Q: What does r2SCAN meta-GGA give for WNiB (space group Pnma)?
A: The D_calc is 13.72 g/cm³, the energy relative to competing phases is 14 meV/atom, the cohesive energy of the solid is 6.64 eV/atom and the DOS(EF) is 0.55 per eV per atom.

Task: estimate the r2SCAN meta-GGA result for Au3HSe2O8 (space group P-1).
Answer: D_calc 6.70 g/cm³, energy relative to competing phases 137 meV/atom and cohesive energy of the solid 3.24 eV/atom

Q: What does r2SCAN meta-GGA give for VCrBC (space group Cmcm)?
A: The D_calc is 6.05 g/cm³, the energy relative to competing phases is -6 meV/atom, the cohesive energy of the solid is 6.02 eV/atom and the DOS(EF) is 0.47 per eV per atom.

Q: What does r2SCAN meta-GGA give for YCrMoN4 (space group Pmmn)?
A: The D_calc is 6.07 g/cm³, the energy relative to competing phases is 124 meV/atom, the cohesive energy of the solid is 5.55 eV/atom and the DOS(EF) is 0.18 per eV per atom.

Task: estimate the r2SCAN meta-GGA result for Rh2Si3Bi (space group Pm).
Answer: D_calc 7.69 g/cm³, energy relative to competing phases 65 meV/atom, cohesive energy of the solid 5.04 eV/atom and DOS(EF) 0.22 per eV per atom

Q: What does r²SCAN+U+rVV10 give for Co2HfSnO6 (space group Pmn21)?
A: The D_calc is 7.09 g/cm³ and the energy relative to competing phases is 38 meV/atom.

Q: What does r2SCAN meta-GGA give for MgWAg2 (space group Fm-3m)?
A: The D_calc is 10.13 g/cm³, the energy relative to competing phases is 842 meV/atom, the cohesive energy of the solid is 3.13 eV/atom and the DOS(EF) is 0.71 per eV per atom.

Q: What does r2SCAN meta-GGA give for Ti2MoAl (space group Fm-3m)?
A: The D_calc is 5.72 g/cm³, the cohesive energy of the solid is 5.00 eV/atom and the DOS(EF) is 0.736 per eV per atom.

Q: What does vdW-DF-cx give for CdC2Br2 (space group P-3m1)?
A: The D_calc is 4.42 g/cm³, the energy relative to competing phases is 34 meV/atom and the DOS(EF) is 0.01 per eV per atom.

Q: What does r²SCAN+rVV10 give for V4SiAs4 (space group Pmmn)?
A: The D_calc is 6.71 g/cm³, the energy relative to competing phases is 85 meV/atom, the cohesive energy of the solid is 4.61 eV/atom and the DOS(EF) is 0.32 per eV per atom.

Q: What does r2SCAN meta-GGA give for VRu3Si2 (space group Cmcm)?
A: The D_calc is 8.97 g/cm³, the energy relative to competing phases is 4 meV/atom, the cohesive energy of the solid is 6.13 eV/atom and the DOS(EF) is 0.36 per eV per atom.

Q: What does r2SCAN meta-GGA give for BC2N (space group R3m)?
A: The D_calc is 3.48 g/cm³, the energy relative to competing phases is 281 meV/atom and the cohesive energy of the solid is 6.96 eV/atom.

Q: What does r2SCAN meta-GGA give for HfFeCu2 (space group Fm-3m)?
A: The D_calc is 10.49 g/cm³, the energy relative to competing phases is 242 meV/atom, the cohesive energy of the solid is 4.65 eV/atom and the DOS(EF) is 0.87 per eV per atom.

Task: estimate the r²SCAN+U result for LaTi3O6 (space group P63/mcm).
Answer: D_calc 4.80 g/cm³ and energy relative to competing phases 181 meV/atom

Task: estimate the r²SCAN+rVV10 result for AuBO2 (space group P21/c) (no spin).
Answer: D_calc 7.64 g/cm³ and cohesive energy of the solid 5.45 eV/atom

Task: estimate the r2SCAN meta-GGA result for L12 Mg3Sn.
Answer: D_calc 3.60 g/cm³, cohesive energy of the solid 2.24 eV/atom and DOS(EF) 0.338 per eV per atom

Q: What does r2SCAN meta-GGA give for OsSbO4 (space group P21/m)?
A: The D_calc is 8.02 g/cm³, the energy relative to competing phases is 109 meV/atom and the cohesive energy of the solid is 4.84 eV/atom.

Q: What does r2SCAN meta-GGA give for Pt4Ge (space group P-421c)?
A: The D_calc is 18.10 g/cm³, the energy relative to competing phases is 101 meV/atom, the cohesive energy of the solid is 5.48 eV/atom and the DOS(EF) is 0.48 per eV per atom.

Q: What does r²SCAN+rVV10 give for Cu4(SO4)Te (space group P4/n)?
A: The D_calc is 5.75 g/cm³, the energy relative to competing phases is 60 meV/atom and the cohesive energy of the solid is 4.07 eV/atom.

Q: What does r2SCAN meta-GGA give for NiCr2S4 (space group C2/m)?
A: The D_calc is 4.28 g/cm³ and the cohesive energy of the solid is 4.24 eV/atom.

Q: What does r²SCAN+U+rVV10 give for alpha-PbAlO(BO3)?
A: The D_calc is 6.43 g/cm³.

Q: What does r2SCAN meta-GGA give for YMgFe2 (space group P4/nmm)?
A: The D_calc is 4.66 g/cm³, the energy relative to competing phases is 29 meV/atom, the cohesive energy of the solid is 3.82 eV/atom and the DOS(EF) is 0.78 per eV per atom.

Task: estimate the r2SCAN meta-GGA result for BaMn2Cr2F12 (space group Pn-3m).
Answer: D_calc 3.71 g/cm³ and cohesive energy of the solid 4.75 eV/atom

Task: estimate the r2SCAN meta-GGA result for Cu5NbO4 (space group P21/c).
Answer: D_calc 6.55 g/cm³, energy relative to competing phases 68 meV/atom, cohesive energy of the solid 4.90 eV/atom and DOS(EF) 0.19 per eV per atom

Task: estimate the DFT (PBEsol) result for B20 manganese silicide (space group P213).
Answer: D_calc 6.17 g/cm³ and DOS(EF) 0.69 per eV per atom
In the lab, MnSi (P213) shows a density of 5.98 g/cm³ (cubic).

Q: What does HSE06+D3 give for IrV2O7 (space group C2/c)?
A: The D_calc is 6.73 g/cm³.

Q: What does r²SCAN+rVV10 give for K2NaLiNb4O8 (space group P-3m1)?
A: The D_calc is 5.59 g/cm³, the energy relative to competing phases is 7 meV/atom and the cohesive energy of the solid is 5.87 eV/atom.

Q: What does r2SCAN meta-GGA give for LaInGa2O6 (space group Pbca)?
A: The D_calc is 6.12 g/cm³, the energy relative to competing phases is 16 meV/atom and the cohesive energy of the solid is 5.37 eV/atom.

Q: What does r2SCAN meta-GGA give for RbU2O6 (space group P4mm)?
A: The D_calc is 7.11 g/cm³, the energy relative to competing phases is 45 meV/atom and the cohesive energy of the solid is 6.39 eV/atom.

Task: estimate the r2SCAN meta-GGA result for Ba3MoOSe4 (space group Pnma).
Answer: D_calc 5.55 g/cm³, energy relative to competing phases 190 meV/atom and cohesive energy of the solid 4.63 eV/atom

Task: estimate the r2SCAN meta-GGA result for MoCrB4 (space group P3m1).
Answer: D_calc 6.23 g/cm³, energy relative to competing phases 11 meV/atom, cohesive energy of the solid 6.04 eV/atom and DOS(EF) 0.22 per eV per atom

Task: estimate the r2SCAN meta-GGA result for NbOF (space group P2/m).
Answer: D_calc 4.60 g/cm³, energy relative to competing phases 61 meV/atom, cohesive energy of the solid 6.17 eV/atom and DOS(EF) 0.12 per eV per atom